Calculated properties

We ran PBE on the point defect Ge_{As} (site 1 of 2) in Al5PAs2Sb2 in P1 (1 in every 6 substituted) (remark: doubtful) and found that its energy of substitution is 1.50 eV. We ran PBE on the point defect Sb_{Mg} (site 2 of 2) in MgZn2O3 in P3m1 (1 in every 6 substituted) (remark: doubtful) and found that its energy of substitution is 5.68 eV. When the point defect In_{Si} in YFe2Si2 in I4/mmm (1 in every 10 substituted) is calculated with LDA (remark: doubtful: it includes the strain energy of another functional's geometry), the energy of substitution is 2.94 eV. We ran r2SCAN on Sb substituting for Ge in W2GeSi3 in P2/m (1 in 4) and found that its energy of substitution is 1.84 eV. When the point defect Mo_{Nb} in SbNbS4 in P3m1 (1 in every 4 substituted) is calculated with LDA (remark: doubtful: it includes the strain energy of another functional's geometry), the energy of substitution is 1.19 eV. We ran r2SCAN on the point defect Ge_{Al} in GaAlPAs in R3m (1 in every 7 substituted) and found that its energy of substitution is 2.30 eV. We ran PET-OMat-S (machine-learned potential) on the point defect Bi_{Ru} in marcasite-type ruthenium ditelluride in Pnnm (1 in every 8 substituted) and found that its energy of substitution is 2.53 eV. We ran PBEsol on the point defect Sc_{Hf} (site 2 of 3) in Hf5Zr in P-6m2 (1 in every 20 substituted) and found that its energy of substitution is -0.13 eV. We ran MACE-MPA-0 (machine-learned potential) on the point defect Cd_{In} in InGa2AlO6 in R3 (1 in every 4 substituted) and found that its energy of substitution is 1.94 eV. When the point defect Se_{As} (site 1 of 2) in Ga3NAs2 in P3m1 (1 in every 8 substituted) is calculated with LDA, the energy of substitution is -0.35 eV. We ran PET-OMat-S (machine-learned potential) on the point defect Sr_{Ba} in cubic barium fluoride in Fm-3m (1 in every 8 substituted) and found that its energy of substitution is -0.04 eV. We ran PBE on the point defect N_{P} (next to 2 Al and 2 Ga) in InGa2AlP4 in P-4m2 (1 in every 16 substituted) and found that its energy of substitution is 0.67 eV.